According to r²SCAN, cubic La2InCu in Fm-3m has a DOS within ~0.2 eV of EF of 0.927 states/eV per atom and a mean Fermi speed of 2.420 10⁵ m/s.
According to DFT-LDA, tetragonal ordered ZrTe0.75Se0.25 in I4mm has a DOS within ~0.4 eV of EF of 0.539 states/eV per atom and an energy relative to the composition-weighted average of ZrTe and ZrSe in their P4/nmm forms of 17.33 meV per atom.
According to r²SCAN, SrRhGa in P4/nmm has an atomic volume of 24 Å³ per atom.
According to MACE-MPA-0 (machine-learned potential), trigonal BaSrPd2As2 in P-3m1 has a shear modulus (VRH average) of 27.44 GPa, a polycrystalline Young's modulus (Hill) of 71.74 GPa, a stiffness matrix element C11 of 120.5 GPa, a stiffness matrix element C12 of 67.19 GPa, a stiffness matrix element C13 of 33.69 GPa and a stiffness matrix element C33 of 77.19 GPa.
At the PET-OMAD-S (machine-learned potential) level, Mg2Ga3AlO8 in R3m shows a shear modulus (VRH average) of 77.38 GPa, a polycrystalline Young's modulus (Hill) of 202.2 GPa, a stiffness matrix element C11 of 317.7 GPa, a stiffness matrix element C12 of 121.5 GPa, a stiffness matrix element C13 of 94.51 GPa and a stiffness matrix element C33 of 313.4 GPa.
According to GGA-PBEsol, hexagonal TaSnSe2 in P-6m2 (-1.5% strain applied along the [1-100] axis) has a lowest Γ-point phonon frequency excluding acoustic modes (imaginary reported as negative) of 28.97 cm^-1.
According to rVV10, TiSn3S6Te2 in P3m1 (-4.5% uniaxial strain along [11-20], other dimensions held) has a DOS within ~0.4 eV of EF of 0.339 states/eV per atom, a strain-induced change in total energy of 13.21 meV per atom and a uniaxial normal stress (compression negative) of -3.730 GPa.
At the r²SCAN level, tetragonal Ba2CaRuSe6 in I4/m (remark: without LO-TO splitting) shows a highest-frequency Γ mode without LO–TO splitting of 252 cm^-1.
At the r²SCAN level, orthorhombic NbVRh4Sn2 in Cmmm (remark: not the ground state) shows a formation energy of -0.5 eV/atom.
At the r²SCAN level, trigonal GaBP2 in P3m1 (under biaxial strain of -1.5% in the (0001) plane) (remark: without LO-TO splitting) shows a highest-frequency Γ mode without LO–TO splitting of 747 cm^-1.
At the DSH level, trigonal NaK2I3 in P-3m1 shows a theoretical direct gap Eg,dir of 6.397 eV.
According to HSE, LaRuP in P63/mmc has a theoretical VBM–CBM gap of 0.0 eV.
According to GGA-PBEsol, rhombohedral Re4S4Te3Se in R3m (under biaxial strain of -0.5% in the (0001) plane) has a lowest Γ-point phonon frequency excluding acoustic modes (imaginary reported as negative) of 86.55 cm^-1.
According to rVV10, monoclinic PdS6F2 in C2/m has a bulk modulus B0 of 26 GPa.
According to r²SCAN, rhombohedral Mg3N2 in R-3c (-0.5% strain applied along the [0001] axis) has a strain averaged over the two transverse directions of 0.093 %.
According to GGA-PBEsol, chalcopyrite MgSiP2 in I-42d has a lowest Γ-point phonon frequency excluding acoustic modes (imaginary reported as negative) of 114.4 cm^-1, an orientation-averaged phonon thermal conductivity at room temperature of 18.21 W m-1 K-1, a κ_lat ⊥ c at room temperature of 18.84 W m-1 K-1, a lattice thermal conductivity in the c direction at room temperature of 16.94 W m-1 K-1 and a lattice thermal conductivity (κxx + κyy + κzz)/3 at room temperature with one isotope per element of 18.57 W m-1 K-1.
According to r²SCAN, Lu2TiNbGe2 in P-4m2 has an atomic volume of 20 Å³ per atom.
At the r²SCAN level, rhombohedral Sr2AlTaO6 in R-3 (remark: without LO-TO splitting) shows a highest-frequency Γ mode without LO–TO splitting of 868 cm^-1.
At the HSE level, rhombohedral CsNCO in R3m shows a theoretical VBM–CBM gap of 5.5 eV.
At the HSE level, Ga4B3P7 in R3m (on the lattice of Ga4B3As7) shows a theoretical VBM–CBM gap of 1.5 eV.
According to PET-OMat-S (machine-learned potential), B3 BeS (under biaxial strain of -1% in the (110) plane) has an orientation-averaged phonon thermal conductivity at room temperature of 186.7 W m-1 K-1 and a lattice thermal conductivity (κxx + κyy + κzz)/3 at room temperature with one isotope per element of 203.4 W m-1 K-1.
According to PBEsol on HSE06 bands + spin-orbit coupling, CsBiS2 in R3m has a direction-averaged μe at room temperature of 62.01 cm²/(V s), a 300 K electron mobility parallel to the basal plane of 81.07 cm²/(V s) and an electron mobility (∥ c, 300 K) of 23.88 cm²/(V s).
At the HSE level, rhombohedral Sc3In2Al2N7 in R-3m (under biaxial strain of +1% in the (0001) plane) shows a perpendicular strain ε⊥ along the (0001) normal of -0.396 %.
According to MACE-MPA-0 (machine-learned potential), hexagonal Mg2CaBN3 in P6_3/mmc (under biaxial strain of -0.5% in the (0001) plane) has a strain-induced change in total energy of 0.450 meV per atom and an avg. in-plane stress (+ = tension) of -1.010 GPa.